DFT results

v2-sregTM predicts that a neutral Si monovacancy (site 1 of 7) in rhombohedral GeSi15 (space group R3, rhombohedral) (32 atoms per supercell) has a DOS within ~0.4 eV of EF of 0.178 states/eV per atom.
HSE gives a tetragonal MgZn2SSe2(100) slab (space group I-4m2, tetragonal) (slab thickness = 6.0 Å) an average nearest-neighbor distance ⟨dNN⟩ of 2.393 angstrom, a slab thickness between the outermost nuclei of 4.368 angstrom and a minimum interatomic distance of 2.300 angstrom.
GGA-PBEsol gives Pu-site Ta in rhombohedral SrPuO4 (space group R-3m, rhombohedral) (1/4 substitution) an energy of substitution of 1.22 eV.
r2SCAN+rVV10 gives Ta-site Nb in orthorhombic copper(II) tantalate (space group Imm2, orthorhombic) (1/8 substitution) a total spin moment per cell of 4 μ_B and a maximum spin magnetic moment on a single atom of 0.671 μ_B.
GGA-PBEsol predicts that ZrCr2Al4 (space group I4/mmm) has a DOS within ~0.2 eV of EF of 0.787 states/eV per atom, an arithmetic mean of the Voigt and Reuss shear moduli of 87.81 GPa, a polycrystalline Young's modulus (Hill) of 219.7 GPa, an elastic stiffness c11 of 250.9 GPa, an elastic stiffness c12 of 131.3 GPa and an elastic stiffness c13 of 57.57 GPa.
GGA-PBEsol gives Sn substituting for Ti in a sheet of ZrTi3Se8 (1 in 9) an E_vac − EF of 5.41 eV.
GGA-PBEsol gives a rhombohedral Sc4PdZnGa2(11-20) slab (space group R-3m, rhombohedral) (slab thickness = 4.7 Å) an E_vac − EF of 3.63 eV.
GGA-PBEsol gives orthorhombic SrCaPdGa (space group Amm2, orthorhombic) (remark: without LO-TO splitting) a top zone-centre optical mode of 199 1/cm.
r²SCAN gives neutral B in an interstitial position in hexagonal antiperovskite NaBa3N (30-atom host supercell, chemical potentials taken from the elemental phases) a defect formation energy of 0.39 eV.
r²SCAN predicts that a neutral In-on-Ag antisite defect in trigonal La2AgIn3 (space group P3m1, trigonal) (36 atoms per supercell) has a DOS within ~0.4 eV of EF of 0.450 states/eV per atom.
LDA gives a neutral As monovacancy (site 5 of 5) in tetragonal InAl3As4 (space group P-4m2, tetragonal) (32-atom host supercell, chemical potentials taken from the elemental phases) (remark: doubtful: it includes the strain energy of another functional's geometry) a defect formation energy of 3.93 eV.
r²SCAN predicts that a neutral Ru monovacancy in cubic ScZrRu2 (space group Fm-3m, cubic) (32 atoms per supercell) has a mean radial displacement of the defect's first coordination shell (positive outward) of -0.016 angstrom and a largest displacement of a host atom of 0.026 angstrom.